DFT results

When SrRhZn(110) in Pnma, No. 62 (7.7 Å thick) is calculated with HSEsol+SOC, the mean density of states in a window of roughly ±0.2 eV centred on EF is 0.407 states/eV per atom. We ran r²SCAN+SOC on LaRhGe in I41md, No. 109 and found that its mean density of states in a window of roughly ±0.2 eV centred on EF is 0.540 states/eV per atom. We ran HSE12s on Nb2B3(001) in Cmcm, No. 63 (9.3 Å thick) and found that its mean density of states in a window of roughly ±0.2 eV centred on EF is 0.240 states/eV per atom. We ran WC on CoPt2Pd(11-20) in R-3m, No. 166 (6.8 Å thick) and found that its mean density of states in a window of roughly ±0.2 eV centred on EF is 1.188 states/eV per atom, its near-EF spin polarization is -26.84 % and its max. atomic spin moment ms is 2.111 Bohr magnetons.